## hexagonal lanthanum(III) oxide, copper-for-lanthanum substitution (Cu_La), charge -1, spin 1/2, about Cs symmetry, nucleus: La with 7 O at 2.34 to 2.94 Å, 5.01 Å from the atom with the most spin
r2SCAN on HSE06 geometries results
remark: hardly checked against measurements for such a metal; the isotropic part lacks core polarization
isotropic hyperfine constant a_iso of ¹³⁹La: 10.6 MHz
anisotropic HF constant b of ¹³⁹La (defined by A∥ = a + 2b): 3.02 MHz